Computed values

HSE predicts that LiTaTe2 (P63/mmc, No. 194) has a calculated minimum direct band gap of 1.20 eV and a bandgap calculated with spin–orbit coupling (SOC) of 0.80 eV.
r2SCAN+rVV10 gives Cs2SbOF5 (Cm, No. 8) a mean atomic volume of 18.6 Å³/atom.
r²SCAN predicts that Hf5Sn4 (11-20) (P63/mcm, No. 193) has a specific surface energy of 1.47 J m⁻².
r²SCAN predicts that CuTa2S4 (Pmn21, No. 31) has a ΔH_f of -1.09 eV/atom.
r2SCAN+rVV10 predicts that Hg2Zn2Se3S (100) (C2, No. 5) has a specific surface energy of 0.48 J m⁻².
r²SCAN predicts that PbTi(PO4)2 (C2/c) has a mean atomic volume of 13.3 Å³/atom.
r²SCAN gives Hf2Zr3Ge5 (R-3m, No. 166) a G of 53 GPa and a Young's modulus of 137 GPa.
r2SCAN+rVV10 gives interstitial Cu in Sc4Se5S (F222, No. 22) (remark: may include the filling of a band) an interstitial copper binding energy of -0.56 eV.